Calculated properties

crystal, system, theory, remark, result
α-cristobalite SiO2(101) with 4.9 single silanols per nm², "reaction Mg-O-H* + AlMe3 → Mg-O-AlMe2* + CH4 (next cycle's ligand exchange; following O-H* + MgCp2 → O-Mg(C5H5)* + CpH and then O-Mg(C5H5)* + H2O → O-Mg(OH)* + CpH; the grafted Mg is bonded to two O and one OH of the surface), 1.63 nm² cell", transition-state theory on rev-vdW-DF2//r²SCAN+rVV10, r2SCAN+rVV10 missed its lab check on barriers; other bonds change too; the reference surface relaxed to a lower form; the starting fragment isn't quite the equation's; the surface rearranged as it relaxed, "log10 of the rate constant of crossing the barrier in s⁻¹ (from the adsorbed state, 100 °C) -0.6; log10 of the rate constant of crossing the barrier in s⁻¹ (from the adsorbed state, 200 °C) 2.2; log10 of the rate constant of crossing the barrier in s⁻¹ (from the adsorbed state, 300 °C) 4.1; log10 of the rate constant of crossing the barrier in s⁻¹ (from the adsorbed state, 400 °C) 5.4"
β-Si3N4(0001) surface with 6.0 NH2 groups and 6.0 NH groups per nm², "etch step (*N)2SiF2 + HF(g) + MeOH(g) → (*N)SiF3 + *NH + CH3OH(g) (HF breaking the Si-N back bond, with MeOH as the proton's relay; once the site has reacted with 1 HF; the site also has a dative bond to *NH2), A_cell = 1.50 nm²", transition-state theory on rev-vdW-DF2//r²SCAN+rVV10, r2SCAN+rVV10 missed its lab check on barriers; a higher saddle may lie on the way; a lower path may exist, "log10 of the rate constant of crossing the barrier in s⁻¹ (from the adsorbed state, 25 °C) -9.7; log10 of the rate constant of crossing the barrier in s⁻¹ (from the adsorbed state, 250 °C) 0.1; log10 of the rate constant of crossing the barrier in s⁻¹ (from the adsorbed state, 600 °C) 5.4"